Simulation summary

[r²SCAN ΔSCF] amorphous InZnO_x (In/Zn = 2/1), In atom (neighbours O at 2.11, 2.12, 2.13 and 2.25 Å; H at 1.82 Å; nearest metal Zn at 3.19 Å; 1.82 Å from the defect) at an O vacancy holding one H (charge +1; as H on metal; the missing O was bonded to 4 In; nearest metals In at 1.9 Å, In at 2.4 Å, In at 2.4 Å, In at 2.8 Å and Zn at 3.5 Å) (remark: not checked against measurements; a learned potential made the glass; without the cell's charged background, about 0.2 eV higher per unit of positive charge): ΔEB(In 3d) with respect to the pristine-film In average = -0.07 eV
[HSE06 ΔSCF] a-Al2O3 on a-In3GaZn2O8, In atom (bonded to 1 H at 2.05 Å and 5 O at 2.09 to 2.30 Å; bonded to the added H; 1.1 Å into the amorphous In3GaZn2O8 from the interface) at an O vacancy with added H (charge +1; 0.8 Å into the amorphous In3GaZn2O8 from the interface) in a stack (remark: atoms' shifts narrowly missed their lab check; one small model of the interface): In 3d core-level shift relative to the same atom in the defect-free structure = 0.52 eV
[LAK ΔSCF on r²SCAN geometries] amorphous In-Ga oxide (In:Ga = 1:5), In atom (neighbours O at 2.12, 2.14, 2.14, 2.16, 2.22 and 2.43 Å; nearest metal Ga at 3.09 Å; 3.91 Å from the defect) at interstitial H (charge +1; as a hydroxyl; nearest metals Ga at 2.5 Å, Ga at 2.6 Å, In at 2.8 Å, Ga at 2.8 Å and Ga at 2.8 Å) (remark: not checked against measurements; a learned potential made the glass; includes a lasting rearrangement of the glass; without the cell's charged background, about 0.2 eV higher per unit of positive charge): ΔEB(In 3d) with respect to the pristine-film In average = -0.39 eV
[LAK ΔSCF on r²SCAN geometries] amorphous InZnO_x (In/Zn = 1/1), In atom (with a share of the trapped electrons; neighbours O at 2.08, 2.11, 2.45 and 2.55 Å; nearest metal Zn at 2.55 Å; 1.84 Å from the defect) at an O vacancy (charge 0; the missing O was bonded to 1 In and 2 Zn; nearest metals Zn at 1.7 Å, In at 1.8 Å, Zn at 2.3 Å, Zn at 3.4 Å and Zn at 3.5 Å) (remark: not checked against measurements; a learned potential made the glass; the structure isn't a minimum in HSE06): ΔEB(In 3d) with respect to the pristine-film In average = -0.63 eV
[r²SCAN ΔSCF] amorphous mixed oxide of indium, gallium and zinc in the atomic proportions 1:2:1, In atom (neighbours O at 2.08, 2.15, 2.19, 2.42 and 2.61 Å; H at 1.75 Å; nearest metal Ga at 2.99 Å; 1.75 Å from the defect) at interstitial H (charge -1; as H on metal; nearest metals In at 1.7 Å, Ga at 1.8 Å, Ga at 2.5 Å, Zn at 3.1 Å and Ga at 3.4 Å) (remark: not checked against measurements; a learned potential made the glass; usually not the lowest form at this charge; includes a lasting rearrangement of the glass; without the cell's charged background, about 0.2 eV higher per unit of positive charge): ΔEB(In 3d) with respect to the pristine-film In average = 0.40 eV
[r²SCAN ΔSCF] amorphous mixed oxide of indium, gallium and zinc in the atomic proportions 10:1:1, In atom (with a share of the trapped electrons; neighbours O at 2.17, 2.17, 2.21 and 2.22 Å; nearest metal In at 2.96 Å; 1.8 Å from the defect) at an O vacancy holding one H (charge -1; as H on metal; the missing O was bonded to 3 In; nearest metals In at 1.8 Å, In at 2.2 Å, In at 2.2 Å, In at 2.9 Å and In at 3.6 Å) (remark: not checked against measurements; a learned potential made the glass; it may ionize in a larger cell; metals trap two of the electrons, and in HSE06 such forms are almost never as stable as charge +1; without the cell's charged background, about 0.2 eV higher per unit of positive charge): ΔEB(In 3d) with respect to the pristine-film In average = -0.76 eV
[r²SCAN ΔSCF] amorphous mixed oxide of indium, gallium and zinc in the atomic proportions 1:3:6, In atom (with a share of the trapped electrons; neighbours O at 2.13, 2.17, 2.27 and 2.36 Å; nearest metal Zn at 2.61 Å; 5.11 Å from the defect) at an O vacancy holding one H (charge -1; as H on metal; the missing O was bonded to 1 Ga and 2 Zn; nearest metals Ga at 1.8 Å, Zn at 1.9 Å, Zn at 2.5 Å, Ga at 2.9 Å and Zn at 3.4 Å) (remark: not checked against measurements; a learned potential made the glass; it may ionize in a larger cell; metals trap two of the electrons, and in HSE06 such forms are almost never as stable as charge +1; without the cell's charged background, about 0.2 eV higher per unit of positive charge): ΔEB(In 3d) with respect to the pristine-film In average = -0.96 eV
[HSE06 ΔSCF on r²SCAN geometries] amorphous mixed oxide of indium, gallium and zinc in the atomic proportions 1:3:2, In atom (with a share of the trapped electrons; neighbours O at 2.08, 2.16, 2.24 and 2.35 Å; nearest metal Ga at 2.70 Å; 2.13 Å from the defect) at an O vacancy with one H 3.8 Å away (charge -1; as H on metal; the missing O was bonded to 3 Ga; the metals nearest to the vacant site are Ga at 1.4 Å, In at 2.1 Å, Zn at 2.4 Å, Ga at 3.3 Å and Ga at 3.4 Å) (remark: not checked against measurements; a learned potential made the glass; metals trap two of the electrons, and in HSE06 such forms are almost never as stable as charge +1; without the cell's charged background, about 0.2 eV higher per unit of positive charge): ΔEB(In 3d) with respect to the pristine-film In average = -0.26 eV
[LAK ΔSCF on r²SCAN geometries] amorphous mixed oxide of indium, gallium and zinc in the atomic proportions 4:1:1, In atom (with a share of the trapped electrons; neighbours O at 2.05, 2.12 and 2.18 Å; nearest metal In at 2.81 Å; 3.8 Å from the defect) at interstitial H (charge -1; as a hydroxyl; nearest metals In at 2.6 Å, In at 2.6 Å, In at 2.7 Å, Ga at 3.1 Å and In at 3.1 Å) (remark: not checked against measurements; a learned potential made the glass; metals trap two of the electrons, and in HSE06 such forms are almost never as stable as charge +1; includes a lasting rearrangement of the glass; without the cell's charged background, about 0.2 eV higher per unit of positive charge): ΔEB(In 3d) with respect to the pristine-film In average = 0.00 eV
[HSE06 ΔSCF on r²SCAN geometries] amorphous mixed oxide of indium, gallium and zinc in the atomic proportions 5:1:6, In atom (with a share of the trapped electrons; neighbours O at 2.07, 2.16, 2.24 and 2.38 Å; nearest metal In at 2.90 Å; 3.94 Å from the defect) at interstitial H (charge -1; as a hydroxyl; nearest metals Zn at 2.3 Å, Zn at 2.4 Å, Zn at 2.5 Å, In at 2.9 Å and Zn at 2.9 Å) (remark: not checked against measurements; a learned potential made the glass; it may ionize in a larger cell; metals trap two of the electrons, and in HSE06 such forms are almost never as stable as charge +1; includes a lasting rearrangement of the glass; without the cell's charged background, about 0.2 eV higher per unit of positive charge): ΔEB(In 3d) with respect to the pristine-film In average = -0.80 eV
[HSE06 ΔSCF] SiO2 on InGaZnO4 (both amorphous, model 2), In atom (bonded to 5 O at 2.05 to 2.16 Å; 3.0 Å from the defect's centre; 1.3 Å into the amorphous InGaZnO4 from the interface) at an O vacancy with added H (charge +1; 0.1 Å into the amorphous SiO2 from the interface) in a stack (remark: atoms' shifts narrowly missed their lab check; one small model of the interface; includes a wider rearrangement of the stack): EB − ⟨EB⟩ for In 3d (average taken inside the amorphous InGaZnO4 without the defect) = 0.59 eV
[LAK ΔSCF on r²SCAN geometries] amorphous InGaO_x (In/Ga = 1/2), metal with a share of the trapped electrons at an O vacancy holding one H (charge -1; with two electrons trapped on metals) (remark: not checked against measurements; a learned potential made the glass; without the cell's charged background, about 0.2 eV higher per unit of positive charge; some sites may ionize in a larger cell; some sites aren't minima in HSE06; some sites include a lasting rearrangement of the glass; most sites are probably less stable than at charge +1): In 3d ⟨ΔEb⟩ over 28 In sites (zero at the mean In binding energy of the film without defects) = -0.51 eV, min. ΔBE(In 3d) (28 In sites, vs. mean In BE of the defect-free film) = -1.06 eV, highest indium 3d binding-energy shift among the 28 sites occupied by indium, with that element's mean in the defect-free film taken as zero = 0.08 eV, mean In 3d core-level binding-energy shift over the 5 sites bonded to 3 O (relative to the In mean in the defect-free film) = -0.56 eV, mean In 3d core-level binding-energy shift over the 13 sites bonded to 4 O (relative to the In mean in the defect-free film) = -0.47 eV, mean In 3d core-level binding-energy shift over the 6 sites bonded to 5 O (relative to the In mean in the defect-free film) = -0.53 eV